Computed values

HSE06 gives titanium substituting for gallium near the interface of amorphous Al$_{2}$O$_{3}$ on amorphous InGaZnO$_{4}$ (z = 0.5 Å into a-InGaZnO$_{4}$ (z = 0 at interface 2), bonding neighbors: 5 O) (remark: one site in one model) a M$_{tot}$ (spin) for charge state +1 of 0.00 Bohr magnetons, a d(Ti–O), shortest bond of the Ti atom, q = +1 of 1.808 Å and a Q(Ti) from IAO analysis, charge state +1 of 1.56 e.

HSE06 predicts that a Si dangling bond (backed by three O) with Al in place of the Si near the interface of SiO2 on Si(110) (in the amorphous SiO$_{2}$, 4.3 Å away from interface 2) (remark: one site in one model) has a M$_{tot}$ (spin) for charge state 0 of 0.00 Bohr magnetons, a d(Al–O), shortest bond of the Al atom, q = 0 of 1.655 Å and a Q(Al) from IAO analysis, charge state 0 of 1.51 e.

HSE06+D3(BJ) predicts that an O dangling bond (backed by two Al) with Cl in place of the O near the interface of amorphous Al2O3 on monolayer MoS2 (2.0 Å into the amorphous Al2O3 from interface 2) (remark: one site in one model) has a M$_{tot}$ (spin) for charge state 0 of 0.00 Bohr magnetons, a d(Cl–Al), shortest bond of the Cl atom, q = 0 of 2.200 Å and a Q(Cl) from IAO analysis, charge state 0 of -0.24 e.

RPBE-D3(0) on r2SCAN+rVV10 geometries predicts that one Si atom on free-standing monolayer h-BN with a four-atom hole (one N and its three neighbours) whose 6 rim atoms each carry one H (where it lands) has a total spin moment M$_{s}$ of 2 Bohr magnetons.

HSE06 predicts that a V_O–H complex near the Ge(001)/HfO$_{2}$ interface (0.4 Å into amorphous HfO$_{2}$ from interface 1, the upper Ge(001) face against HfO$_{2}$) (remark: one site in one model) has a M$_{tot}$ (spin) for charge state 0 of 1 Bohr magnetons, a d(H–Ge), shortest bond of the H atom, q = 0 of 1.542 Å, a Q(H) from IAO analysis, charge state 0 of -0.10 e and a max. Hirshfeld spin per atom (Ge, q = 0) of 0.41 Bohr magnetons.

HSE06 gives a neighbouring Nb_W + Cl_S defect pair in a free-standing 2H-WS$_{2}$ monolayer (remark: such sites, shapes and spins missed their lab check) a net spin magnetic moment (q = 0) of 0.0 Bohr magnetons, a d$_{NN}$(Nb–S), q = 0 of 2.43 Å, a q$_{Bader}$(Nb), charge state 0 of 1.67 e, a d$_{NN}$(Cl–W), q = 0 of 2.46 Å, a q$_{Bader}$(Cl), charge state 0 of -0.56 e and a net spin magnetic moment (q = -1) of 1 Bohr magnetons.

HSE06 predicts that a regular Si-Si bond with added 2 H near the interface of Si4O5N2 on Si(001) (1.0 Å into the Si from interface 1) (remark: one site in one model; its rebonding leaves an atom further out short of a bond; the defect moves or rebonds away from this site) has a M$_{tot}$ (spin) for charge state +1 of 1 Bohr magnetons and a max. Hirshfeld spin per atom (Si, q = +1) of 0.49 Bohr magnetons.

HSE06 gives Ga on Hf's site near the interface of amorphous HfO2 on amorphous InGa3Zn2O8 (0.5 Å into the amorphous HfO2 from interface 1, at a site bonded to 6 O) (remark: one site in one model) a M$_{tot}$ (spin) for charge state -1 of 0.00 Bohr magnetons, a d(Ga–O), shortest bond of the Ga atom, q = -1 of 1.817 Å and a Q(Ga) from IAO analysis, charge state -1 of 1.10 e.